Within r2SCAN, potassium tin hydride (KSnH₃) (P2₁/m) is found to have a hole mass along an axis tilted 7° from [10−1] of 0.77 m0, a hole mass along an axis tilted 15° from [101] of 1.4 m0 and a m_h* along b of 1.6 m0.